DFT results

Formula, Space group, Functional, Result
BiOAt, P4/nmm, r2SCAN+rVV10 shifted to the HSE06 gap, refractive index at 589 nm (E ⊥ c) 3.42; nc(589 nm) 2.94
rhombohedral CoMgGd2O6, R-3, r2SCAN+U shifted to the HSE06 gap, refractive index at 589 nm (E ⊥ c) 2.49; nc(589 nm) 2.47
monoclinic Li2Rb2P2Se6, C2/m, r2SCAN+rVV10 shifted to the HSE06 gap, refractive index n for 589 nm light polarised almost normal to the a–b plane 2.15; n(589 nm) at 7° from the a axis 2.29; refractive index for 589 nm light polarised parallel to the b-axis 2.40
orthorhombic CuK2Br2Cl2, Fmmm, r2SCAN+rVV10 shifted to the HSE06 gap, refractive index for 589 nm light polarised parallel to the a-axis 1.61; refractive index for 589 nm light polarised parallel to the b-axis 2.06; nc(589 nm) 1.99
KBeAs, P-6m2, r2SCAN shifted to the HSE06 gap, refractive index at 589 nm (E ⊥ c) 3.05; nc(589 nm) 2.31
Nb2O5, P1, r2SCAN shifted to the HSE06 gap, "refractive index at 589 nm in a direction 31° from the b axis 2.21; refractive index (589 nm, 16° from c) 2.22; n(589 nm) at 22° from the a axis 2.24"
hexagonal BaZnCO3F2, P63/m, r2SCAN shifted to the HSE06 gap, refractive index at 589 nm (E ⊥ c) 1.69; nc(589 nm) 1.59
FeTh2Se5, C2/c, r2SCAN shifted to the HSE06 gap, "refractive index for 589 nm light polarised parallel to the b-axis 3.22; refractive index (589 nm, 38° from c) 3.34; n(589 nm) at 46° from the a axis 3.48"